Calculated properties

rVV10 run on Bi2S2Te in R-3m finished: harmonic average of the effective mass of holes over crystal directions = 0.584 mₑ, Hill shear modulus = 20.50 GPa, VRH Young's modulus = 52.00 GPa, C11 = 79.16 GPa, C12 = 27.51 GPa
rev-vdW-DF2 run on rhombohedral Ba₂AuO₂I in #166 (remark: doubtful) finished: harmonic average of the effective mass of holes over crystal directions = 4.228 mₑ
PBEsol+D3(BJ) run on monoclinic InAl₃As₂Sb₂ in #8 finished: harmonic average of the effective mass of holes over crystal directions = 0.161 mₑ
r²SCAN run on rhombohedral CdInAsS in #160 finished: harmonic average of the effective mass of holes over crystal directions = 0.121 mₑ
LDA run on orthorhombic MgHg₂Te₃ in #36 (remark: doubtful: the gap is so narrow that the bands may be inverted) finished: harmonic average of the effective mass of holes over crystal directions = 0.072 mₑ
PBEsol run on orthorhombic Cs₃RbBr₄F₄ in #38 (remark: doubtful) finished: harmonic average of the effective mass of holes over crystal directions = 2.793 mₑ
MS0 run on monoclinic Ag₂N₂C₂SO in #6 finished: harmonic average of the effective mass of holes over crystal directions = 0.804 mₑ
r²SCAN run on trigonal NaLiBe₂P₂ in #164 finished: harmonic average of the effective mass of holes over crystal directions = 0.441 mₑ, Hill shear modulus = 44.39 GPa, VRH Young's modulus = 105.5 GPa, C11 = 202.8 GPa, C12 = 44.29 GPa
HSE06 run on MoW3Os2Te8 in P1 finished: harmonic average of the effective mass of holes over crystal directions = 0.470 mₑ, mixing energy relative to Mo₂OsTe₄ and W₂OsTe₄ in the P1̄ structure = -1.913 meV/atom
r²SCAN run on monoclinic Ga₂Ge₂O₇ in #12 finished: harmonic average of the effective mass of holes over crystal directions = 1.853 mₑ
r²SCAN+D4 run on Sr3MgC8 in Cm (remark: doubtful) finished: harmonic average of the effective mass of holes over crystal directions = 7.380 mₑ
LDA run on monoclinic CdSbO₂Cl in #11 finished: harmonic average of the effective mass of holes over crystal directions = 1.103 mₑ